crystal; space group; system; theory; remark; result
NiPd; P6̄m2; -; DFT (PBE); doubtful; mean Fermi velocity 1.928 10⁵ m/s
Ni3CuAl4; R-3m; -; DFT (PBEsol); -; calculated band gap 0.00 eV
LaSc₂S₄Br; P4/mmm; -; PET-MAD-S 1.6 (machine-learned potential); -; volume 29.7 Å³ per atom
TiSnO₄; Pnc2; -; r²SCAN0; -; calculated band gap 5.71 eV
SnSSe; -; nanosheet; DFT (PBEsol); doubtful; electron affinity 5.76 eV
PtNi3Si4; R3; -3% biaxial strain in the (0001) plane; DFT (PBEsol); -; "density of states within about 0.2 eV of the Fermi level 0.400 states/eV per atom; energy relative to the unstrained cell 14.21 meV/atom; mean in-plane stress, positive in tension -6.523 GPa"
In2Ga2Se3Te; P3m1; +2.25% shear strain between [1-100] and [0001]; HSE03; -; calculated smallest direct gap 0.488 eV
monoclinic Sr₂CaWO₆; -; -; DFT (PBEsol); -; shortest distance from W to another atom 1.931 Å
AsS; P6₃mc; -; r²SCAN+rVV10; doubtful: it includes the strain energy of another functional's geometry; energy relative to the P21/c structure 609.5 meV/atom
Ti2TaNbRu4; P4/mmm; +1% uniaxial strain along [110]; DFT (r2SCAN); doubtful; density of states within about 0.2 eV of the Fermi level 0.762 states/eV per atom
GeV4C4Sn; P3m1; -; DFT (r2SCAN); -; volume 13.5 Å³ per atom
inverse Heusler Fe₂NiSi; -; under 5 GPa; DFT (PBEsol); -; volume 10.5 Å³ per atom